Computed values

At the non-spin-polarized r²SCAN+rVV10//rev-vdW-DF2 level, the elementary step CCCHCHCC* + * → CCHCHCC* + C* on Rh(100) (remark: the same calculation in rev-vdW-DF2 missed its lab check; these minima needn't be the lowest) shows an activation barrier of the forward step, referenced to the local minimum just before the saddle point of 1.149 eV and an intrinsic reverse barrier from the local minimum adjoining the transition state on the product side of 0.815 eV.
At the non-spin-polarized r²SCAN+rVV10//rev-vdW-DF2 level, CH₂CCH(CH₂)O* + O* -> CH₂CH(O)CCH* + OH* on Ir (100) (remark: the same calculation in rev-vdW-DF2 missed its lab check; these minima needn't be the lowest) shows an activation barrier of the forward step, referenced to the local minimum just before the saddle point of 0.710 eV and an intrinsic reverse barrier from the local minimum adjoining the transition state on the product side of 0.215 eV.
At the non-spin-polarized r²SCAN+rVV10//rev-vdW-DF2 level, the reaction Al(N(CH3)2)2* → Al(N(CH3)2)* + N(CH3)2* on RuAl(110) (remark: the same calculation in rev-vdW-DF2 missed its lab check; these minima needn't be the lowest) shows an activation barrier of the forward step, referenced to the local minimum just before the saddle point of 0.248 eV and an intrinsic reverse barrier from the local minimum adjoining the transition state on the product side of 0.402 eV.